monoclinic ordered KScTe<sub>0.5</sub>Se<sub>0.5</sub>S in Cm | HSE06 (remark: doubtful: it includes the strain energy of another functional's geometry) | energy of mixing from KScTeS and KScSeS in the C2/m structure 6.860 meV/atom